DFT results

La3CoSn (P-1, No. 2) by DFT-r2SCAN => magnetization M 0.00 μ_B/atom
CeNi3 (P63/mmc, No. 194) by DFT-r2SCAN => average QTAIM charge of Ce 1.21 e, average QTAIM charge of Ni -0.40 e
Ag3Sc3HfS8 (C2/m, No. 12) by DFT-HSE06 => calculated VBM–CBM gap 2.04 eV
Fe2Ni5Pt4 (C2/m, No. 12) by DFT-r2SCAN => DOS at EF with SOC 0.82 per eV per atom, cohesive energy including spin-orbit coupling 4.94 eV/atom
NiAu2Zn5 (I4/mmm, No. 139) by DFT-r2SCAN => heat of formation -0.16 eV/atom
Ru3CuGa4 (Pmmm, No. 47) by DFT-r2SCAN => mean atoms-in-molecules (AIM) basin volume for Ru 16.6 Å³, mean atoms-in-molecules (AIM) basin volume for Cu 12.4 Å³, mean atoms-in-molecules (AIM) basin volume for Ga 11.4 Å³
Tl3UF7 (Cm, No. 8) by r2SCAN+U => average QTAIM charge of Tl 0.88 e, average QTAIM charge of U 2.86 e, average QTAIM charge of F -0.78 e
calcium magnesium metasilicate (C2/c, No. 15) by GW (G0W0@r2SCAN) => calculated VBM–CBM gap 8.04 eV